r²SCAN with HSE06 band edges predicts that hydrogen in an interstitial position in scheelite-type SrZnF₄ has a transition level above valence band (+1/-1) of 5.29 eV and a transition level below conduction band (+1/-1) of 2.31 eV.
DFT (r2SCAN) gives a nitrogen–vacancy defect pair (N_O–V_O) in argutite (GeO₂) (remark: N_O–v_O(+4) may not be converged) a transition level above valence band (+4/+2) of -0.90 eV.
hybrid DFT (HSE06) predicts that a substitutional aluminum impurity at the zinc site in BaCaZnP₂ (space group Cmc2₁) has a transition level above valence band (+1/0) of 1.18 eV and a transition level below conduction band (+1/0) of 0.02 eV.
r²SCAN+rVV10 with HSE06 band edges predicts that a selenium antisite on the cadmium site in zinc-blende CdSe (space group F4̄3m) has a transition level above valence band (+2/+1) of 0.12 eV, a transition level below conduction band (+2/+1) of 1.40 eV, a transition level above valence band (+1/0) of 0.53 eV, a transition level below conduction band (+1/0) of 1.00 eV, a transition level above valence band (0/-1) of 1.41 eV and a transition level below conduction band (0/-1) of 0.12 eV.
hybrid DFT (HSE06) predicts that N on Sn's site in Sn2O(CN2) (space group Pccn) has a transition level above valence band (0/-1) of 0.01 eV and a transition level below conduction band (0/-1) of 1.98 eV.
r²SCAN+rVV10 with HSE06 band edges predicts that a vacancy on the oxygen sublattice in ScOCl (space group Pmmn) has a transition level above valence band (-1/-2) of 5.80 eV and a transition level below conduction band (-1/-2) of 0.20 eV.
r²SCAN+rVV10 with HSE06 band edges predicts that a substitutional silicon impurity at the aluminum site in InAl₂Sb₃ (space group Cc) (position 4a, x/a = 0.0, y/b = 0.42, z/c = 1.0) has a transition level above valence band (+1/-1) of 1.35 eV and a transition level below conduction band (+1/-1) of 0.27 eV.
hybrid DFT (HSE06) gives a substitutional promethium impurity at the bismuth site in Bi₃GaS₆ (space group Cmc2₁) (Wyckoff position 8b at (0.19, 0.4, 0.07)) (remark: further charges may be stable; 4f levels left out) a transition level above valence band (+3/+2) of 0.38 eV, a transition level below conduction band (+3/+2) of 1.76 eV, a transition level above valence band (+2/0) of 0.84 eV and a transition level below conduction band (+2/0) of 1.31 eV.
r²SCAN with HSE06 band edges predicts that a sulfur antisite on the zinc site in ordered Mg₀.₇₅Zn₀.₂₅S (space group P4̄3m) has a transition level above valence band (-1/-2) of 2.70 eV and a transition level below conduction band (-1/-2) of 1.40 eV.
r²SCAN+rVV10 with HSE06 band edges predicts that As on Al's site in K3AlAs2 (space group P-1) (site 2i at 0.43 0.28 0.08) (remark: further charges may be stable) has a transition level above valence band (0/-2) of 1.09 eV and a transition level below conduction band (0/-2) of 0.07 eV.
hybrid DFT (HSE06) predicts that a vacancy on the barium sublattice in BaAgAs (space group P6₃/mmc) has a transition level above valence band (0/-1) of 0.00 eV, a transition level below conduction band (0/-1) of 0.69 eV, a transition level above valence band (-1/-2) of 0.02 eV and a transition level below conduction band (-1/-2) of 0.67 eV.
hybrid DFT (HSE06) predicts that Mg on Al's site in Ba2CaAl2P4 (space group C2/m) has a transition level above valence band (0/-1) of 0.04 eV and a transition level below conduction band (0/-1) of 0.97 eV.
hybrid DFT (HSE06) gives S on As's site in SrGa2As2 (space group P2/m) (site 2n at 0.24 0.5 0.02) a transition level above valence band (+1/0) of 0.83 eV and a transition level below conduction band (+1/0) of 0.00 eV.
hybrid DFT (HSE06) predicts that a vacancy on the arsenic sublattice in Mg₂Si₂As₃P (space group C2) (position 2a, x/a = 0, y/b = 0.7, z/c = 0) has a transition level above valence band (0/-1) of 0.95 eV and a transition level below conduction band (0/-1) of 0.88 eV.
r²SCAN with HSE06 band edges predicts that interstitial Ca in rock-salt CaO (space group Fm-3m) (remark: further charges may be stable) has a transition level above valence band (+2/+1) of 5.15 eV, a transition level below conduction band (+2/+1) of 0.16 eV, a transition level above valence band (+1/0) of 5.27 eV and a transition level below conduction band (+1/0) of 0.04 eV.
hybrid DFT (HSE06) predicts that a substitutional manganese impurity at the calcium site in Ba₂CaC₆O₆N₆ (space group R3̄) has a transition level above valence band (+2/+1) of 0.34 eV, a transition level below conduction band (+2/+1) of 5.69 eV, a transition level above valence band (+1/0) of 1.31 eV and a transition level below conduction band (+1/0) of 4.72 eV.